DFT results

Q: What does SCAN give for TaNb3Si3Ge in Pm?
A: The density of electronic states g(E) within roughly 0.2 eV on either side of the Fermi level is 0.370 states/eV per atom.

Task: estimate the MACE-MPA-0 (machine-learned potential) result for scheelite-type cerous arsenate.
Answer: C44 43.28 GPa, Poisson's ratio (Hill) 0.336, longitudinal acoustic velocity (polycrystalline average) 5.513 km/s, transverse wave speed c_T in a polycrystalline solid 2.738 km/s and elastic Debye temperature θ_D 386.4 K

Q: What does PET-OMAD-S (machine-learned potential) give for Zr₂Ti₄NbN₇ in R3̄m (+1.5% biaxial strain parallel to (0001), zero out-of-plane strain)?
A: The energy difference ΔE with respect to the unstrained lattice is 7.710 meV/atom and the mean in-plane normal stress in the tension-positive convention is 7.891 GPa.

Task: estimate the GGA-PBE result for ordered Hf₀.₂₅Zr₀.₅Ti₀.₂₅O₂ in Cmm2 (under biaxial strain of +0.8% in the (001) plane).
Answer: length of lattice vector a 6.864 Å, b 6.875 Å, cell length c 6.342 Å, calculated density 5.957 g/cm3, mean nearest-neighbour distance 2.038 Å and shortest bond length from Hf to its first coordination sphere 2.083 Å